DFT results

With r2SCAN+rVV10, we obtain for C₂H₈INS (P2₁/c, monoclinic) an n-type DOS effective mass of 1.1 m_e, an effective density of states in the conduction band at 300 K of 2.9e+19 cm^-3, an energy separation to the next conduction band of 0.12 eV, a hole effective mass of 2.1 m_e, a m*_DOS,h of 8.5 m_e and an effective density of states for holes at T = 300 K of 6.2e+20 cm^-3.

With r2SCAN+rVV10, we obtain for AuScTe₂ (Amm2, orthorhombic) an elastic tensor component C44 of 20.6 GPa, an elastic tensor component C55 of 23.8 GPa and an elastic tensor component C66 of 61.5 GPa.

Calculations on BaNiGe (P2₁3, cubic) with r²SCAN yield a minimum nickel–germanium bond distance d_min of 2.35 Å and a minimum barium–nickel bond distance d_min of 2.93 Å.

With r²SCAN, we obtain for LiLa4Cd3 (I4/mmm) an electric field gradient V_zz at Li of -0.01 ×10²¹ V/m², an electric field gradient V_zz at La of -2.42 ×10²¹ V/m², a quadrupole asymmetry parameter for lanthanum of 0.93, a modulus of the lanthanum nuclear quadrupole coupling e²Qq/h of 12.1 MHz and a position of the highest-frequency peak in the lanthanum NQR spectrum of 2.34 MHz.

With r²SCAN, we obtain for Sc₃Rh₂Si₃ (Cmcm, orthorhombic) an avg. Bader vol. (Sc) of 11.2 Å³, an avg. Bader vol. (Rh) of 21.5 Å³ and an avg. Bader vol. (Si) of 18.9 Å³.

With r2SCAN+rVV10, we obtain for La₄Ag₃Sb₈ (I-42m, tetragonal) a ratio of absorption cross-section to particle volume for a small sphere suspended in water at wavelengths of 400 to 700 nm of 14 μm²/μm³ and a ratio of absorption cross-section to particle volume for a small sphere suspended in water at wavelengths of 700 to 1350 nm of 9.5 μm²/μm³.

With r²SCAN, we obtain for Sc₃AgAu₂ (P4/mmm, tetragonal) (remark: metallic, and in good metals electrons carry most of the heat) a B/G of 2.67, a longitudinal acoustic velocity of 4.20 km s⁻¹, a transverse sound velocity of 2.10 km s⁻¹, a Debye-averaged speed of sound of 2.35 km s⁻¹, a Debye temperature T_D of 260 K and a minimal lattice thermal conductivity (k_min) of 0.64 W/m·K.

Calculations on Mn₃Te₂Se₄ (P3m1, trigonal) with r2SCAN+rVV10 yield a volume of 22.6 Å3/atom.

Calculations on Rh₄PtGa₅ (P4/mmm, tetragonal) with r²SCAN yield a mean Bader charge on rhodium atoms of -0.66 e, a mean Bader charge on platinum atoms of -0.79 e and a mean Bader charge on gallium atoms of 0.69 e.

Calculations on La₃Ga₄Cl (I4/mcm, tetragonal) with r²SCAN yield an avg. Bader vol. (La) of 23.6 Å³, an avg. Bader vol. (Ga) of 24.4 Å³ and an avg. Bader vol. (Cl) of 23.3 Å³.

With r2SCAN+U shifted to the HSE06 gap, we obtain for PaMo5O16 (P2) a n_∞ of 2.47, an optical dielectric constant of 6.09, a n(589 nm) of 3.10, a Δn (long-wavelength limit) of 0.215, a Δn(589 nm) of 1.321 and a photon energy at which the direct absorption coefficient reaches 1 μm⁻¹ of 1.92 eV.

With r²SCAN, we obtain for Y8PSe4S3 (R-3m) a Drude plasma frequency of 3.68 eV, an rms Fermi velocity ⟨v_F²⟩^(1/2) of 5.43 ×10⁵ m/s, an interconnect figure of merit ρλ of 21.6 ×10⁻¹⁶ Ω m², a minimum plasma frequency of 2.87 eV, a max. plasma freq. of 4.03 eV and a ρ_0λ along the best axis of 18.4 ×10⁻¹⁶ Ω m².

With r²SCAN, we obtain for FeU₂S₅ (C2/c, monoclinic) a VBM-referenced center of mass of the occupied S 3p partial DOS of -3.14 eV.

Calculations on Pb₆Sb₂AsI₃ (C2/m, monoclinic) with HSE yield a calculated E_g of 0.00 eV.

Calculations on Rb₂OsF₆ (I4/mmm, tetragonal) with r2SCAN shifted to the HSE06 gap yield a n_∞ of 1.52, an optical dielectric constant of 2.31, a n(589 nm) of 1.53, a Δn (long-wavelength limit) of 0.014, a Δn(589 nm) of 0.016 and a photon energy at which the direct absorption coefficient reaches 1 μm⁻¹ of 3.77 eV.

Calculations on ordered YTe₀.₅Se₀.₁₂₅S₀.₃₇₅ (R-3m, rhombohedral) with r2SCAN+rVV10 yield a volume of 25.2 Å3/atom.